First-principles data

β-Si3N4(0001) with 6.0 OH and 6.0 NH per nm², carrying the product of O-H* + Ru(EtCp)2 → O-Ru(EtCp)* + EtCpH, reaction Ru(EtCp)* + H2 → RuH(EtCp)* + H* (with that H on an atom that held the fragment), at a gas pressure of 10 Pa, in a 1.50 nm² simulation cell by transition-state theory on ωB97M-V//r2SCAN+rVV10 (remark: not checked against measurements; includes a rearrangement of the surface; the product can fall back, so it assumes a further step that takes 1 s; the slab has a lower form) => log10 of net reaction events per site per second at 150 °C, disregarding competing reactions -11.3, log10 of net reaction events per site per second at 250 °C, disregarding competing reactions -11.3, log10 of net reaction events per site per second at 350 °C, disregarding competing reactions -11.3, log10 of net reaction events per site per second at 450 °C, disregarding competing reactions -11.2
amorphous SiO2 with 4.1 OH/nm², reaction O-[C3H9Si]* + MoCl5 → O-MoCl4* + [C3H9Si]Cl at a full inhibitor layer of (dimethylamino)trimethylsilane (bound by SiMe3(NMe2) + H* → SiC3H9* + C2H7N; 2.8 per nm²), less one molecule per cell,, at a gas pressure of 10 Pa, in a 1.45 nm² simulation cell by transition-state theory on rev-vdW-DF2//r2SCAN+rVV10 (remark: not checked against measurements; an unconfirmed saddle; one patch of a glass that a learned potential made; the slab has a lower form; with estimated vibrations) => log10 of net reaction events per site per second at 250 °C, disregarding competing reactions -13.7, log10 of net reaction events per site per second at 400 °C, disregarding competing reactions -10.8, log10 of net reaction events per site per second at 550 °C, disregarding competing reactions -8.9
pristine W(110), reaction [C4H9N]H* + HfCl4 → [C4H9N]HfCl3* + HCl at a full inhibitor layer of butylamine (bound by BuNH2 → C4H10N* + ½ H2; 6.1 per nm²), less one molecule per cell,, at a gas pressure of 10 Pa, in a 1.48 nm² simulation cell by transition-state theory on r2SCAN+rVV10 (remark: not checked against measurements; from a constrained structure, not a true saddle; the separated products may be too high; the top may be a constrained point on the way into the layer; with estimated vibrations) => log10 of net reaction events per site per second at 150 °C, disregarding competing reactions -20.2, log10 of net reaction events per site per second at 250 °C, disregarding competing reactions -16.5, log10 of net reaction events per site per second at 350 °C, disregarding competing reactions -14.0
pristine Ru(0001), reaction Hf(OtBu)4 → C16H35HfO4* + H* (by C-H scission; Hf(OtBu)4 = tetrakis(tert-butoxo)hafnium) at a full inhibitor layer of bis(dimethylamino)dimethylsilane (bound by SiMe2(NMe2)2 → SiC6H17N2* + ½ H2; 1.9 per nm²), less one molecule per cell,, at a gas pressure of 10 Pa, in a 1.57 nm² simulation cell by transition-state theory on optB88-vdW//r2SCAN+rVV10 (remark: not checked against measurements; assumes that the H is carried off; with estimated vibrations) => log10 of net reaction events per site per second at 150 °C, disregarding competing reactions 3.3, log10 of net reaction events per site per second at 250 °C, disregarding competing reactions 3.3, log10 of net reaction events per site per second at 350 °C, disregarding competing reactions 2.0
amorphous HfO2 with 6.7 OH/nm², reaction O-H* + Hf(OtBu)4 → O-Hf(OtBu)3* + tBuOH (Hf(OtBu)4 = tetrakis(tert-butoxo)hafnium) at a full inhibitor layer of acetylacetone (enol) (bound by Hacac + OH* → C5H7O2* + H2O; 3.3 per nm²), at a gas pressure of 10 Pa, in a 1.19 nm² simulation cell by transition-state theory on r2SCAN+rVV10 (remark: not checked against measurements; crowded by its periodic images; from a constrained structure, not a true saddle; one patch of a glass that a learned potential made; the final products' energy is unknown; with estimated vibrations) => log10 of net reaction events per site per second at 150 °C, disregarding competing reactions -45.3, log10 of net reaction events per site per second at 250 °C, disregarding competing reactions -38.2, log10 of net reaction events per site per second at 350 °C, disregarding competing reactions -33.4
amorphous Al2O3 with 7.2 OH/nm², reaction O-H* + MoO2Cl2 → O-MoO2Cl* + HCl at a full inhibitor layer of HCOOH (bound by HCOOH + OH* → CHO2* + H2O; 4.5 per nm²), less one molecule per cell,, at a gas pressure of 10 Pa, in a 1.11 nm² simulation cell by transition-state theory on HSE06-D3(BJ)//r2SCAN+rVV10 (remark: not checked against measurements; an unconfirmed saddle; one patch of a glass that a learned potential made; the slab has a lower form; with estimated vibrations) => log10 of net reaction events per site per second at 250 °C, disregarding competing reactions -3.5, log10 of net reaction events per site per second at 400 °C, disregarding competing reactions -2.8, log10 of net reaction events per site per second at 550 °C, disregarding competing reactions -2.3
pristine Mo(110), reaction [C2H5O]* + Mo(NtBu)2(NMe2)2 → NMe2* + [C2H5O]Mo(NtBu)2(NMe2) (Mo(NtBu)2(NMe2)2 = bis(tert-butylimido)bis(dimethylamido)molybdenum) at a full inhibitor layer of ethanol (bound by EtOH → C2H5O* + ½ H2; 5.9 per nm²), less one molecule per cell,, at a gas pressure of 10 Pa, in a 1.54 nm² simulation cell by transition-state theory on optB88-vdW//r2SCAN+rVV10 (remark: not checked against measurements; a lower path may exist; an unconfirmed saddle; the reference layer relaxed to a lower form; with estimated vibrations) => log10 of net reaction events per site per second at 150 °C, disregarding competing reactions -27.9, log10 of net reaction events per site per second at 250 °C, disregarding competing reactions -23.8, log10 of net reaction events per site per second at 350 °C, disregarding competing reactions -20.9